DFT results

DFT-r2SCAN gives AgCaF₄ in I4/mcm, No. 140 a largest atom-resolved magnetic moment of 0.58 μ_B, a magnetic polarization J of 0.00 T and a min(E_non-FM) − EFM of -4 meV per magnetic atom.
DFT-r2SCAN predicts that the (213) surface of Nb5SiB2 in I4/mcm has a γ_surf of 2.88 J/m^2.
DFT-r2SCAN predicts that NaGd2Te3 in C2/m has a shear modulus of 26 GPa and a Young modulus of 64 GPa.
DFT-r2SCAN predicts that Pb₆LaSr in P4/mmm, No. 123 has a magnetization M of 0.00 μ_B/atom.
r2SCAN, from the Fermi surface gives TiV3N4 in Pm-3m a direction-averaged plasma frequency of 2.42 eV.
r2SCAN+rVV10 predicts that Sc₂Si in Pnma, No. 62 has a bandwidth of hyperbolic dispersion of 0.00 eV, a CIELAB chroma of 2, a CIE L* of 75, an a* of -2, a CIELAB yellow-blue coordinate b* of -1 and a lowest of the three principal plasma energies of 1.26 eV.
DFT-r2SCAN predicts that the (100) surface of CsAuF₄ (cesium tetrafluoroaurate) in Immm, No. 71 has an ionization energy of 7.11 eV.
DFT-r2SCAN predicts that andalusite (Al₂SiO₅) has a lattice thermal conductivity along the a axis at 300 K from the Boltzmann transport equation with r2SCAN of 7.53 W/m·K, a BTE-calculated b-direction phonon thermal conductivity κph at 300 K in r2SCAN of 12.96 W/m·K, a c-axis lattice thermal conductivity at 300 K from the Boltzmann transport equation with r2SCAN of 14.72 W/m·K, a Λ at κ_cum/κL = 0.5 (r2SCAN phonon BTE, 300 K) of 49.3 nm, an average lattice thermal conductivity κL at 300 K without isotope scattering (Boltzmann transport equation, r2SCAN) of 11.79 W/m·K and a four-phonon scattering fraction for heat-carrying modes at 300 K from the Boltzmann transport equation with r2SCAN of 7.1 %. Experiment gives Al2SiO5 (Pnnm) a thermal conductivity of 7.57 W/(m K) (andalusite, polycrystal, 298 K).
r2SCAN+U gives ZnAg₂O₄ in I4₁/amd, No. 141 a magnetization M of 0.00 μ_B/atom.
DFT-HSE06 predicts that ScAs₅O₁₄ in Pnma, No. 62 has a calculated bandgap of 4.65 eV.
DFT-HSE06 gives orthorhombic ZnGeN2 in Pna21 a lattice thermal conductivity along the most conductive direction at 300 K from the Boltzmann transport equation with HSE06 of 67.45 W/m·K and a ΔκL/κL from natural to isotopically pure composition (HSE06, 300 K) of 7.8 %.
DFT-r2SCAN predicts that B2 MgLi has a calculated bandgap of 0.00 eV.
DFT-r2SCAN predicts that Ga₂CaP₂ in P6₃/mmc, No. 194 has a shear modulus of 54 GPa and a Young modulus of 129 GPa.
phonons at Γ and the response to a field (r2SCAN+rVV10) predicts that GaAgTeS in Cc, No. 9 has a DC dielectric constant specified in the AMSET settings of 10.8 and a ħω_po of 28 meV.
DFT-r2SCAN predicts that Hf₂B₃ in Cmcm, No. 63 has a root mean square Fermi velocity of 6.02 10⁵ m/s, a plasma frequency for light polarized along a of 3.80 eV, a plasma frequency along the b axis of 3.86 eV and a plasma frequency along the c axis of 5.11 eV.
DFT-r2SCAN gives Mg5Se4S in Cmc21 (temperature: 300) a c-axis lattice thermal conductivity at 300 K from the Boltzmann transport equation with r2SCAN of 12.90 W/m·K.
DFT-HSE06 gives Sr2Ru3O8 in C2/m a phonon mean free path at 50% cumulative lattice thermal conductivity at 300 K (BTE, HSE06) of 38.8 nm, a HSE06-BTE ratio of four-phonon to total scattering for heat-conducting modes at T = 300 K of 3.1 % and a ΔκL/κL from natural to isotopically pure composition (HSE06, 300 K) of 0.82 %.
DFT-HSE06 predicts that K₂Mo₂O₇ (potassium dimolybdate) in P1̄, No. 2 has a calculated direct gap Eg^dir of 4.87 eV and a calculated band gap with SOC of 4.86 eV.
HSE06, on the structure from r2SCAN, of the electrons alone, at long wavelengths predicts that CuCsO in Cmcm, No. 63 has a HSE06 refractive index of 1.812 and a birefringence Δn calculated with HSE06 of 0.304.
Boltzmann equation in r2SCAN+U gives Ca2Mn3O8 in C2/m (remark: without scattering by spins) a κ_lat anisotropy (most conductive over least conductive direction) at T = 300 K calculated with r2SCAN+U of 1.7, a lattice thermal conductivity along the least conductive direction at 300 K (r2SCAN+U) of 12.48 W/m·K and a κl,avg (300 K, phonon BTE, r2SCAN+U) of 17.45 W/m·K.
DFT-r2SCAN predicts that the (11-20) surface of Hf2TaMn3 in P-3m1 has a γ_surf of 1.95 J/m^2.
phonons at Γ and the response to a field (r2SCAN) gives Mg3ZnTe4 in P-43m a DC dielectric constant specified in the AMSET settings of 8.1 and a ħω_po of 31 meV.
DFT-HSE06 predicts that AlZnSbTe in R3m, No. 160 has a lattice thermal conductivity along the most conductive direction at 300 K from the Boltzmann transport equation with HSE06 of 16.05 W/m·K.
DFT-r2SCAN predicts that the (012) RhTiSi surface in Pnma, No. 62 has a γ_surf of 2.32 J/m^2.